formula	space group	case	method	V/N [Å³ per atom]
CsNa2TaSe3O	Cm	pressure: 1 GPa	PET-OMat-S (machine-learned potential)	28.6